DFT results

HSE06 hybrid DFT run on Ni2Co3IrTa2 (Cmmm) (remark: without LO-TO splitting) finished: highest-frequency Γ mode without LO–TO splitting = 268 cm⁻¹